Calculated properties

Task: estimate the HISS result for interstitial O near the interface of amorphous Al2O3 on amorphous InGa3Zn2O8 (0.9 Å into the amorphous InGa3Zn2O8 from interface 2, bonded to 1 Al + 1 Ga + 1 O at charge +2, bonded to 1 Ga + 1 In + 1 Zn at charge -2) (remark: one site in one model; the same calculation in HSE06 missed its lab check).
Answer: trap energy E_T − E_V for the +2/0 transition, with respect to the a-InGa3Zn2O8 valence band 1.28 eV

Q: What does HSE06 hybrid DFT give for near-interfacial V_O defect with one N atom added, a-HfO2 on a-InGa3Zn2O8 (2.5 Å deep in a-InGa3Zn2O8, measured from interface 1) (remark: one site in one model; a metastable level; the glass itself may hold the carrier; includes a wider rearrangement of the stack; this method missed its lab check)?
A: The trap energy E_T − E_V for the +3/+2 transition, with respect to the a-InGa3Zn2O8 valence band is 2.48 eV and the trap energy E_T − E_V for the +2/+1 transition, with respect to the a-InGa3Zn2O8 valence band is 2.06 eV.